Computed values

1. CaNiN(103) (P42/mmc), spin-restricted: DFT-r2SCAN surface energy σ 1.54 J m⁻²
2. Pb4Te3Se (P2/c): r2SCAN+rVV10 ρ_calc 8.16 g/cc, energy relative to the most stable decomposition products 11 meV per atom, atomisation energy per atom 3.35 eV/atom
3. Ca3BiO6 (R-3): DFT-r2SCAN formation enthalpy -2.25 eV/atom
4. NiF3 (R-3): HSE06 fit to orders, Monte Carlo Curie temperature from HSE06 energy mapping 40 K
5. BaB6 (Pm-3m): DFT-r2SCAN G 139 GPa, Young's modulus (Y) 319 GPa; vs expt.: Young's modulus 385 GPa (298 K)
6. Rb3Li2I5 (Imm2): G0W0 with the Bethe-Salpeter equation (from r2SCAN) calculated optical gap E_opt from G_0W_0 plus the Bethe-Salpeter equation 5.51 eV, lowest direct exciton energy (G0W0+BSE) 5.51 eV, calculated electron–hole binding energy counted in the optical gap E_opt 0.42 eV
7. SiI2Br (Pnma): DFT-HSE06 calculated E_g^dir 4.06 eV
8. Pr12Ni6Tl (Im-3), (110) surface, no spin: DFT-r2SCAN workfunction 3.19 eV